Calculated properties

formula & symmetry & system & functional & remark & result & experimental value \\
\hline
NbO2 & P-1 & - & r²SCAN & - & a-axis lattice constant 5.118 Å; cell parameter along the b axis 5.162 Å; c-axis lattice parameter 5.439 Å; mass density 5.424 g/cm^3; avg. NN distance r_NN 1.985 Å; shortest interatomic distance 1.948 Å & NbO2 (tetragonal, I41/a): density 5.9 g/cm³ (theoretical density) \\
K₂LiHgF₆ & Fm3̄m & - & GGA-PBEsol & - & Γ-point frequency of the computational cell's topmost phonon branch 459.3 cm-1; ν_H 0.360; polycrystalline longitudinal sound velocity 3.746 km/s & - \\
TaNb₂MoSe₈ & Pmm2 & neutral molybdenum on the selenium site (Mo(Se)) (site 4 of 4), supercell size: 24 atoms, reference: pure elements & rev-vdW-DF2 & - & formation energy 3.9 eV & - \\
MoCr & Pm-3m & (110) surface, 8.4 Å film & MACE-MPA-0 (machine-learned potential) & - & E_surf 2.7 J m⁻² & - \\
Ga₄AlBN₄Bi₂ & Cm & - & optB88-vdW & - & volume per atom 17 Å^3/atom & - \\
Sr₂IrInO₆ & C2/m & neutral missing oxygen atom (v(O)) (4-fold site), supercell size: 30 atoms, reference: pure elements & MACE-MPA-0 (machine-learned potential) & - & formation energy 3.0 eV & - \\
MgHfPt2As2 & I-42d & - & PET-OMAD-S (machine-learned potential) & - & elastic tensor component C44 47.95 GPa; Γ-point frequency of the computational cell's topmost phonon branch 252.1 cm-1; ν_H 0.372; polycrystalline longitudinal sound velocity 3.867 km/s; aggregate shear-wave velocity V_S 1.746 km/s; Θ_D (elastic) 219.7 K & - \\
orthorhombic WP₂ & - & (100) facet, 9.5 Å thick film & HSE & - & density of states N(E) averaged over approximately E_F ± 0.2 eV 0.413 states/eV per atom & - \\
Ta2V2CN3 & P3m1 & - & PET-OMat-S (machine-learned potential) & - & volume per atom 12 Å^3/atom & - \\
HgZnSe2 & Pmn21 & - & Stillinger-Weber (force field) & - & B_0 59 GPa & - \\
SrCa₅Se₆ & C2/m & - & r²SCAN & - & calculated largest spacing between adjacent energy levels near the Fermi level 2.542 eV; calculated HOMO-LUMO energy gap ΔE_HL 2.542 eV & - \\
ordered Sn₀.₅Ge₀.₅S₀.₇₅Se₁.₂₅ & Pm & - & MVS & - & effective mass of electrons 0.49 m_0 & - \\
BaBi₂O₆ & Fddd & (010) facet, 4.0 Å thick film & GGA-PBEsol & - & valence band maximum below the vacuum level 6.7 eV & - \\
Nb₂CN & P6₃/mmc & (112̄0) facet, 7.8 Å thick film & GGA-PBEsol & - & E_surf 2.8 J m⁻² & - \\
Ca₂CuO₂Cl₂ & I4/mmm & (100) facet, 3.8 Å thick film & GGA-PBEsol & doubtful & vacuum work function 5.3 eV & - \\
BaIr₂Sn₂ & Cmme & aluminum atom occupying a tin lattice site (Al(Sn)) (4-fold site), 1 out of 12 & vdW-DF-cx & doubtful: it includes the strain energy of another functional's geometry & ΔE_sub -0.4 eV & - \\
IrO2 & P42/mnm & (101) surface, 10.3 Å film & r²SCAN & - & density of states N(E) averaged over approximately E_F ± 0.2 eV 0.509 states/eV per atom & - \\
Ti & R3̄m & (112̄0) facet, 7.2 Å thick film & DFT-LDA & doubtful: it includes the strain energy of another functional's geometry & E_surf 2.2 J m⁻² & Ti (P63/mmc): mean surface energy 1.7 J/m² \\
Zr₃In₂Al & P4/mmm & thallium atom occupying an aluminum lattice site (Tl(Al)), 1 out of 4 & optB88-vdW & doubtful: it includes the strain energy of another functional's geometry & ΔE_sub 1.0 eV & - \\
Sr₈ZnBi₅ & I4̄ & neutral bismuth self-interstitial (Biᵢ), supercell size: 28 atoms, reference: pure elements & r²SCAN+SOC & doubtful: it includes the strain energy of another functional's geometry & formation energy -2.0 eV & - \\
SrAu₅Ga & I4̄m2 & (100) facet, 3.6 Å thick film & r²SCAN & - & E_surf 0.9 J m⁻² & - \\
HfSiO₄ & I4₁/amd & iridium atom occupying a silicon lattice site (Ir(Si)), 1 out of 8 & r²SCAN & doubtful & calculated largest spacing between adjacent energy levels near the Fermi level 1.698 eV & undoped HfSiO4 (amorphous): band gap 6.0 eV \\
MnFe3Co & Cmmm & (010) surface, 9.9 Å film & HSE & doubtful & vacuum work function 4.9 eV & - \\
Y₂ZnSb₄ & P4̄m2 & neutral missing antimony atom (v(Sb)) (site 2 of 3), calculated in a cell of 28 atoms & GGA-PBEsol & - & density of states N(E) averaged over approximately E_F ± 0.4 eV 0.339 states/eV per atom & - \\